First-principles data

galena (PbS) [Fm-3m], H on S's site | DD-RSH-CAM | distance from the H atom to its nearest neighbour, Pb (charge +1) 2.26 Å | displacement of the H atom from the lattice site (charge +1) 0.93 Å